First-principles data

Task: estimate the r²SCAN result for a neutral W vacancy defect (next to 6 Ge and 4 Si) in W$_{4}$Ge$_{3}$Si$_{5}$ in Amm2 (cell size N$_{atoms}$ = 24).
Answer: density of states within about 0.4 eV of the Fermi level 0.203 states/eV per atom

Q: What does r²SCAN give for NiAl in R-3m?
A: The density of states within about 0.4 eV of the Fermi level is 0.475 states/eV per atom.

Q: What does LDA give for neutral interstitial Pt in CdI2-type PtSe$_{2}$ (-1.5% biaxial strain in the (0001) plane, 27-atom supercell)?
A: The density of states within about 0.4 eV of the Fermi level is 0.376 states/eV per atom.

Q: What does r²SCAN give for a Pb atom occupying an As lattice site in ThCr2Si2-type Rh$_{2}$BaAs$_{2}$ (1 in every 10 substituted)?
A: The density of states within about 0.4 eV of the Fermi level is 0.636 states/eV per atom.

Q: What does r2SCAN+rVV10 give for a neutral Ti vacancy defect in TiZrN$_{2}$ in Pmmn (cell size N$_{atoms}$ = 32)?
A: The density of states within about 0.4 eV of the Fermi level is 0.363 states/eV per atom.

Q: What does revPBE give for a Zn atom occupying a Ga lattice site in GaScSb$_{2}$ in R-3m (14.3% Zn substitution)?
A: The density of states within about 0.4 eV of the Fermi level is 0.644 states/eV per atom.

Task: estimate the GGA-PBE result for hcp Li in P63/mmc.
Answer: density of states within about 0.4 eV of the Fermi level 0.454 states/eV per atom

Task: estimate the GGA-PBE result for a neutral Ga vacancy in InGaTe2 in P4/mmm (32-atom cell).
Answer: density of states within about 0.4 eV of the Fermi level 0.422 states/eV per atom

Task: estimate the GGA-PBEsol result for W substituting for Hf in ε-HfH2 in I4/mmm (1 in 16).
Answer: density of states within about 0.4 eV of the Fermi level 0.249 states/eV per atom

Task: estimate the GGA-PBE result for a P atom occupying a C lattice site in rock-salt TiC (1 in every 16 substituted).
Answer: density of states within about 0.4 eV of the Fermi level 0.185 states/eV per atom

Q: What does GGA-PBEsol give for AlGaTi in I4$_{1}$md (remark: doubtful: the average over energy may be far from the value at the Fermi level itself, and can even change the other way)?
A: The density of states within about 0.4 eV of the Fermi level is 0.427 states/eV per atom.

Q: What does GGA-PBEsol give for a N atom occupying a C lattice site (site 1 of 3) in Ta$_{4}$HfC$_{5}$ in R-3m (20% N substitution)?
A: The density of states within about 0.4 eV of the Fermi level is 0.291 states/eV per atom.

Task: estimate the GGA-PBEsol result for a neutral N interstitial in rock-salt HfN in Fm-3m (32-atom cell).
Answer: density of states within about 0.4 eV of the Fermi level 0.280 states/eV per atom

Task: estimate the GGA-PBEsol result for NbSiC2 in P63mc.
Answer: density of states within about 0.4 eV of the Fermi level 0.397 states/eV per atom

Q: What does GGA-PBEsol give for a neutral Si vacancy defect (5-fold site) in PtBaSi$_{3}$ in I4mm (cell size N$_{atoms}$ = 25)?
A: The density of states within about 0.4 eV of the Fermi level is 0.332 states/eV per atom.

Q: What does r²SCAN give for an As atom occupying a Ge lattice site (site 2 of 3) in SnGe in P3m1 (1 in every 12 substituted)?
A: The density of states within about 0.4 eV of the Fermi level is 0.172 states/eV per atom.

Q: What does optB88-vdW give for Hf substituting for Ta in TaNb2N3 in Amm2 (1 in 5)?
A: The density of states within about 0.4 eV of the Fermi level is 0.235 states/eV per atom.

Task: estimate the MS2 result for Zn$_{3}$Ti$_{3}$N in Fd-3m.
Answer: density of states within about 0.4 eV of the Fermi level 0.672 states/eV per atom

Task: estimate the GGA-PBE result for Nb$_{2}$ZrHfO$_{8}$ in P-4m2 (remark: doubtful: the average over energy may be far from the value at the Fermi level itself, and can even change the other way).
Answer: density of states within about 0.4 eV of the Fermi level 0.515 states/eV per atom

Task: estimate the GGA-PBEsol result for InMg$_{4}$Sb in R-3m.
Answer: density of states within about 0.4 eV of the Fermi level 0.226 states/eV per atom

Task: estimate the GGA-PBEsol result for an Al atom occupying a Sn lattice site in SnSi$_{2}$Ge$_{3}$ in P3m1 (1 in every 4 substituted).
Answer: density of states within about 0.4 eV of the Fermi level 0.115 states/eV per atom

Q: What does r²SCAN give for a Pb atom occupying an Ag lattice site (site 2 of 3) in In$_{3}$Ag$_{5}$ in P-3m1 (1 in every 20 substituted)?
A: The density of states within about 0.4 eV of the Fermi level is 0.335 states/eV per atom.

Task: estimate the GGA-PBEsol result for Sb substituting for As in BaCu2PAs in I4mm (1 in 5).
Answer: density of states within about 0.4 eV of the Fermi level 0.450 states/eV per atom

Task: estimate the optB88-vdW result for Zr$_{3}$CP in R3c.
Answer: density of states within about 0.4 eV of the Fermi level 0.628 states/eV per atom